{"formula": "Sc5Bi", "sg": "Cmmm", "case": "(100) surface, 4.5 Å film", "xc": "GAM", "remark": "doubtful: it includes the strain energy of another functional's geometry", "specific surface energy [J/m2]": 1.24}
{"formula": "A15 elemental iron", "sg": "Pm-3n", "case": "(001) slab, film 9.4 angstroms in thickness", "xc": "CHGNet 0.3.0 (machine-learned potential)", "specific surface energy [J/m2]": 1.61, "expt.": "Fe (α (bcc), Im-3m): mean surface energy 2.2 J/m²"}
{"formula": "Ca2LaZn2Ga2", "sg": "R-3m", "case": "(11-20) slab, film 11.1 angstroms in thickness", "xc": "MACE-MPA-0 (machine-learned potential)", "specific surface energy [J/m2]": 0.83}
{"formula": "ScInGa2N4", "sg": "C2/m", "case": "(010) slab, film 6.3 angstroms in thickness", "xc": "DFT (LDA)", "remark": "doubtful: it includes the strain energy of another functional's geometry", "specific surface energy [J/m2]": 1.87}
{"formula": "CdSnAsSb", "sg": "Cc", "case": "(010) slab, film 13.4 angstroms in thickness", "xc": "DFT (r2SCAN)", "specific surface energy [J/m2]": 0.49}
{"formula": "ZrNiCuSi2", "sg": "I-4m2", "case": "(100) slab, film 3.7 angstroms in thickness", "xc": "HISS+SOC", "remark": "doubtful: it includes the strain energy of another functional's geometry", "specific surface energy [J/m2]": 2.18}
{"formula": "CaGa2SiN4", "sg": "I-42m", "case": "(100) slab, film 7.4 angstroms in thickness", "xc": "DFT-PBEsol", "specific surface energy [J/m2]": 2.34}
{"formula": "Ca6AuAg", "sg": "I4/mmm", "case": "(100) surface, 10.4 Å film", "xc": "hybrid DFT (HSE06)", "remark": "doubtful: it includes the strain energy of another functional's geometry", "specific surface energy [J/m2]": 0.50}
{"formula": "BaCaSn", "sg": "Pnma", "case": "(001) slab, film 14.3 angstroms in thickness", "xc": "PET-OMat-S (machine-learned potential)", "specific surface energy [J/m2]": 0.45}
{"formula": "Ni2AgCuIn2", "sg": "P3m1", "case": "(11-20) surface, 4.3 Å film", "xc": "MACE-MPA-0 (machine-learned potential)", "specific surface energy [J/m2]": 0.76}
{"formula": "TaNb4Mo5", "sg": "P4/mmm", "case": "(110) slab, film 6.8 angstroms in thickness", "xc": "DFT (r2SCAN)", "specific surface energy [J/m2]": 2.88}
{"formula": "Cd4SSe3", "sg": "C2/m", "case": "(010) slab, film 3.9 angstroms in thickness", "xc": "hybrid DFT (HSE06)", "remark": "doubtful: it includes the strain energy of another functional's geometry", "specific surface energy [J/m2]": 0.33}
{"formula": "BaSI", "sg": "C2/m", "case": "(010) surface, 12.7 Å film", "xc": "WC", "remark": "doubtful: it includes the strain energy of another functional's geometry", "specific surface energy [J/m2]": 0.30}
{"formula": "Sc2WBiO8", "sg": "Cmmm", "case": "(010) surface, 3.4 Å film", "xc": "hybrid DFT (HSE06)", "remark": "doubtful: it includes the strain energy of another functional's geometry", "specific surface energy [J/m2]": 0.93}
{"formula": "Sc5PS4", "sg": "Immm", "case": "(001) slab, film 9.1 angstroms in thickness", "xc": "MACE-MPA-0 (machine-learned potential)", "specific surface energy [J/m2]": 0.96}
{"formula": "Hf3IrAl3Si2", "sg": "P-62m", "case": "(10-10) slab, film 17.0 angstroms in thickness", "xc": "PET-OMat-S (machine-learned potential)", "specific surface energy [J/m2]": 1.56}
{"formula": "Rh2CoCu2Al5", "sg": "Amm2", "case": "(010) slab, film 8.3 angstroms in thickness", "xc": "hybrid DFT (HSE06)", "remark": "doubtful: it includes the strain energy of another functional's geometry", "specific surface energy [J/m2]": 1.52}
{"formula": "PdAu3Sn6", "sg": "P2_1/c", "case": "(001) slab, film 14.4 angstroms in thickness", "xc": "DFT-PBEsol", "remark": "doubtful: the cells may differ in a second way, such as a distortion that only some of them made, so their differences needn't come from the stated change", "specific surface energy [J/m2]": 0.83}
{"formula": "AgFeO2", "sg": "C2/c", "case": "(001) surface, 7.4 Å film", "xc": "DFT (r2SCAN)", "remark": "doubtful: it includes the strain energy of another functional's geometry", "specific surface energy [J/m2]": 0.26}
{"formula": "Nb4N5", "sg": "I4/m", "case": "(110) slab, film 19.3 angstroms in thickness", "xc": "PET-OMat-S (machine-learned potential)", "specific surface energy [J/m2]": 1.95}
{"formula": "RhAg3Zn4", "sg": "P4/mmm", "case": "(110) slab, film 6.5 angstroms in thickness", "xc": "PET-MAD-S 1.6 (machine-learned potential)", "specific surface energy [J/m2]": 1.19}
{"formula": "GdPt2Ge2", "sg": "P4/nmm", "case": "(100) slab, film 4.3 angstroms in thickness", "xc": "DFT (r2SCAN)", "specific surface energy [J/m2]": 1.10}
{"formula": "Sn2OFBr", "sg": "Cmme", "case": "(110) slab, film 10.3 angstroms in thickness", "xc": "r2SCAN+D3(BJ)-ATM", "specific surface energy [J/m2]": 0.25}
{"formula": "TaSn2", "sg": "Fddd", "case": "(100) slab, film 8.4 angstroms in thickness", "xc": "PET-MAD-S 1.6 (machine-learned potential)", "specific surface energy [J/m2]": 1.43}